DFT results

Experimentally, NaBr (Fm-3m) has a C12 of 10.01 GPa (cubic, single crystal, 300 K). We ran LAK on rock-salt NaBr in Fm-3m and found that its elastic constant C12 is 11.5 GPa and its elastic constant C13 is 11.5 GPa.